Simulation summary

- Co$_{4}$Fe$_{3}$Si (space group R-3m): r²SCAN magnetic moment per atom 1.96 μ_B/atom
- Sr4V4O11 (space group Cmmm): time-dependent r²SCAN energy of the dominant peak in the electron energy-loss spectrum from time-dependent DFT 30.9 eV
- Ti$_{3}$ScN$_{4}$ (space group Cmmm): PBEsol logarithmic average phonon frequency ω$_{log}$ 35.9 meV, clean-limit London penetration depth 40 nm, ξ$_{0}$ (clean limit) 114 nm, superconducting gap anisotropy on the Fermi surface 60 %, twice the first moment of the Eliashberg function α²F(ω) 1132 meV²
- Ti$_{2}$Mn$_{3}$Li$_{3}$O$_{10}$ (space group P-1): r²SCAN+U density 3.95 g cm⁻³, energy relative to competing phases 55 meV atom⁻¹
- TaCu$_{3}$Te$_{2}$Se$_{2}$ (space group Cmm2): r²SCAN a-axis lattice thermal conductivity at room temperature (r2SCAN, phonon BTE) 4.35 W/(m·K), lattice thermal conductivity along the b axis at room temperature (BTE, r2SCAN) 4.20 W/(m·K), phonon thermal conductivity along the c axis at room temperature from r2SCAN Boltzmann transport calculations 3.97 W/(m·K), cutoff MFP giving half of the total lattice thermal conductivity at room temperature by the BTE with the r2SCAN meta-GGA 85.7 nm, average LTC at room temperature excluding isotope scattering, from r2SCAN Boltzmann transport calculations 4.22 W/(m·K), four-phonon contribution to the total scattering rate of heat-carrying phonons at room temperature (r2SCAN) 6.9 %
- BiGaSe3 (space group P21/m): r²SCAN+rVV10 magnetic moment per atom 0.00 μ_B/atom
- yttrium oxyselenide (Y$_{2}$O$_{2}$Se) (space group P-3m1): Boltzmann equation in r²SCAN off-diagonal share of the lattice thermal conductivity at room temperature from r2SCAN Boltzmann transport 0.81 %, κ$_{ph}$ anisotropy ratio (max/min, 300 K, r2SCAN-BTE) 1.16, 300 K lattice thermal conductivity (LTC) in the lowest-κ direction from r2SCAN Boltzmann transport calculations 13.60 W/(m·K), average relative linewidth ⟨Γ/ω⟩ at room temperature from the r2SCAN phonon Boltzmann equation 1.15 %, average lattice thermal conductivity at room temperature (r2SCAN) 15.04 W/(m·K)
- AgY$_{3}$N (space group Imma), (130)-oriented surface: r²SCAN work function 2.78 eV
- Mg7Pt2Au2 (space group Imm2): r²SCAN density 7.93 g cm⁻³, energy relative to competing phases 14 meV atom⁻¹, atomization energy per atom 3.39 eV/atom, total density of states (TDOS) at E$_{F}$ 0.30 per eV per atom
- ZnAgCa (space group Pnma), (101)-oriented surface: r²SCAN work function 2.97 eV
- Sc2RuZn3 (space group R-3m): isotropic Eliashberg theory in r²SCAN superconducting critical temperature T$_{c}$ from the isotropic Eliashberg equations 0.4 K
- Pb$_{4}$Sb$_{3}$ (space group R-3m): rev-vdW-DF2 E$_{form}$ 0.03 eV/atom